Calculations on an O atom (neighbours In at 2.04 Å (which has 5 O), In at 2.06 Å (6 O), In at 2.07 Å (5 O); 2.57 Å from the defect) at an O vacancy holding one H (charge +1; as H on metal; the missing O was bonded to 4 In; nearest metals In at 2.1 Å, In at 2.1 Å, In at 2.4 Å, In at 2.5 Å and In at 3.5 Å) in amorphous form of In2O3 with HSE06 on r²SCAN geometries (remark: such values missed their lab check; a learned potential made the glass) yield a C_Q(¹⁷O) of 5.96 MHz and an EFG tensor asymmetry of 0.27.